Within HSE06-D3(BJ)//r2SCAN+rVV10, the reaction CH3(g) + H* → CH4(g) (abstraction by a radical) at a surface N atom on H-covered GaN(000-1) surface (θ_H = 0.75 ML, cell area 1.05 nm²) (remark: not checked against measurements) is found to have a binding energy before reaction (negative if bound) of -0.26 eV, a reaction energy with both reactants and products at infinite separation of 0.10 eV, a reaction energy ΔE, separated reactants → adsorbed products (before desorption) of -0.13 eV and a desorption energy of the gas-phase product of 0.22 eV.